First-principles data

Ti-Ta-Rh compound Ti2TaRh in Ama2
functional: SevenNet-0 (machine-learned potential)
energy of formation: -0.45 eV per atom